Formula & Symmetry & System & Theory & Result \\
\hline
1T-TiSe$_{2}$ & - & - & PBE+D3(BJ) & density of states N(E) averaged over approximately E$_{F}$ ± 0.2 eV 0.311 states/eV per atom; mean carrier speed at the Fermi energy 4.184 10⁵ m/s \\
β-LiAl & Fd-3m & (110) surface, 9.0 Å film & r2SCAN+D3(BJ) & density of states N(E) averaged over approximately E$_{F}$ ± 0.2 eV 0.298 states/eV per atom \\